First-principles data

1. CuZn2AlTe4 (I-42m): r2SCAN magnetization M 0.00 μ_B/atom
2. Nb₃S₄ (R-3): r2SCAN+rVV10 magnetization M 0.00 μ_B/atom